Calculated properties

Hf4Ni3Pd (No. 25) was studied in r²SCAN, where its ⟨V_Bader⟩(Hf) equals 14.3 Å3, its ⟨V_Bader⟩(Ni) equals 18.1 Å3 and its ⟨V_Bader⟩(Pd) equals 21.6 Å3.
Within r²SCAN, Ti3InN (Pm-3m) is found to have a net spin moment of 0.00 Bohr magnetons per atom.
Tl2BaMoCl8 (No. 10) was studied in HSE, where its largest magnitude of the magnetisation integrated over one Mo-centred atomic sphere equals 1.39 μ_B.
Within r2SCAN+U, Ag2Ni2PtO6 (No. 12) is found to have a D(EF) of 0.32 per eV per atom.
Within r²SCAN, MnCu2Zn (No. 31) is found to have a net spin moment of 0.00 Bohr magnetons per atom.
Within r2SCAN shifted to the HSE06 gap, ordered Mg0.5Zn0.5O (No. 33) is found to have a refractive index for 589 nm light polarised parallel to the a-axis of 1.80, a refractive index along the b axis at 589 nm of 1.80 and a refractive index for 589 nm light polarised parallel to the c-axis of 1.81.
KNa6Au4 (No. 187) was studied in r²SCAN, where its D(EF) equals 0.39 per eV per atom.
Within r²SCAN, LaAuGe2 (No. 63) is found to have a closest Au–Ge contact distance of 2.51 Å, a closest Ge–Ge contact distance of 2.51 Å and a closest La–Ge contact distance of 3.30 Å.
CaAu6Al3 (No. 1) was studied in r²SCAN, where its average interband ε₂ between 800 and 2500 nm equals 65.
Within r2SCAN+rVV10, C14H10N2O4PtS4 (No. 2) is found to have a rate of change of the band gap with pressure of 22.4 meV/GPa, a calculated ∂Eg/∂(ln V) of -0.36 eV, a calculated hydrostatic deformation potential of the lowest direct gap (dE/d ln V) of 0.08 eV and a hydrostatic bulk modulus of 16.2 GPa.
Within r2SCAN+rVV10, C6H8N12Zn (No. 2) is found to have a hole effective mass at 3° from the b axis of 7.3 m_0.
Within r2SCAN+rVV10, Li2CdGeBr6 (No. 146) is found to have an electron effective mass mn* (density of states) of 2.5 m_0, a NC (300 K) of 9.9e+19 per cm³, an energy of the next conduction band above the lowest one of 1.05 eV, a mh of 2.4 m_0, an effective hole mass for density of states calculations of 7.2 m_0 and an effective density of states at the valence band edge at room temperature of 4.8e+20 per cm³.
Within r2SCAN shifted to the HSE06 gap, BiRh(SeO3)3 (No. 19) is found to have a refractive index for 589 nm light polarised parallel to the a-axis of 2.10, a refractive index along the b axis at 589 nm of 2.14 and a refractive index for 589 nm light polarised parallel to the c-axis of 2.08.
Within r²SCAN, Li2CuHgF8 (C2/m) is found to have a ΔHf of -2.01 eV/atom.
Within r²SCAN, Zn2SnGeN4 (Pmn21) is found to have a convex hull distance ΔE_hull of 11 meV per atom, a cohesive energy (E_coh) of 3.86 eV/atom, a ρ of 6.36 g/cm³ and a formation energy per atom including spin-orbit coupling of -0.199 eV/atom.
PdSb3Se6 (No. 11) was studied in HSE, where its calculated band gap with SOC equals 0.00 eV.